{"formula": "AuNaSe2(100) surface", "sg": "P2_1/c", "case": "13.6-Å-thick slab", "xc": "hybrid DFT (HSE06)", "calculated energy gap [eV]": 1.7}
{"formula": "BaMg", "case": "(101) film, about 12 Å thick, with Ca for the outermost Ba", "xc": "hybrid DFT (HSE06)", "calculated energy gap [eV]": 0.0}
{"formula": "GeY(100) surface", "sg": "Pnma", "case": "3.9-Å-thick slab", "xc": "HSEsol", "calculated energy gap [eV]": 0.0, "experiment": "bulk GeY (Cmcm): band gap = 0 eV (metallic, no gap)"}
{"formula": "BiPtSe", "sg": "P2_13", "xc": "hybrid DFT (HSE06)", "calculated energy gap [eV]": 0.0, "experiment": "BiPtSe (pyrite type): band gap = 0 eV (a metal, no gap)"}
{"formula": "TiVC", "sg": "I-4m2", "xc": "DFT (PBEsol)", "calculated energy gap [eV]": 0.0}
{"formula": "MgN2Zr(110) surface", "sg": "I4_1/amd", "case": "11.0-Å-thick slab", "xc": "DFT-LDA", "calculated energy gap [eV]": 0.9}
{"formula": "MgGa2", "sg": "P63/mmc", "case": "(0001) surface, 10.2 Å film", "xc": "optB86b-vdW", "calculated energy gap [eV]": 0.0}
{"formula": "FrScSe2(11-20) surface", "sg": "P6_3/mmc", "case": "10.0-Å-thick slab", "xc": "DFT (r2SCAN)", "calculated energy gap [eV]": 1.7}
{"formula": "AgBPdPt(11-20) surface", "sg": "R3m", "case": "7.7-Å-thick slab", "xc": "hybrid DFT (HSE06)", "calculated energy gap [eV]": 0.0}
{"formula": "CoFe2MnNi2", "sg": "P4mm", "xc": "hybrid DFT (HSE06)", "calculated energy gap [eV]": 0.0}
{"formula": "NbSe6Zr2", "sg": "C2/m", "case": "2D form, 1L nanosheet", "xc": "HSE06+D3(BJ)", "calculated energy gap [eV]": 0.0}
{"formula": "NiPS(010) surface", "sg": "P2_1/c", "case": "8.2-Å-thick slab", "xc": "HSE12s", "calculated energy gap [eV]": 0.0}